1. cubic Al4 Cu1 In1 S8 (F$\bar{4}$3m), (311) face: r2SCAN meta-GGA (remark: may be polar) surface energy σ 0.68 J/m2
2. monoclinic Bi2 Mg3 Te1 (C2/m), (021) face: r²SCAN+rVV10 surface energy σ 0.37 J/m2
3. orthorhombic O1 Pd1 Y3 (Cmcm), (130) face: r2SCAN meta-GGA surface energy σ 1.07 J/m2
4. orthorhombic As1 Se2 Y3 (Immm), (105) face: r2SCAN meta-GGA surface energy σ 0.74 J/m2